Computed values

1. CdGa$_4$P$_4$Se (R3m), applied [1$\bar{1}$00]–[11$\bar{2}$0] shear of +5.4%: hybrid DFT (HSE06) calculated minimum direct band gap 1.872 eV, strain-induced change in total energy 9.871 meV atom⁻¹, shearing stress 2.686 GPa